Calculated properties

monoclinic ZrO2 [P21/c] by diffusion Monte Carlo on cohesion (with LDA's fixed nodes) → atomisation energy per atom calculated with diffusion QMC 7.62 eV per atom [expt.: cohesive energy = 7.63 eV per atom (monoclinic, atomization enthalpy at 298 K, thermochemical cycle)]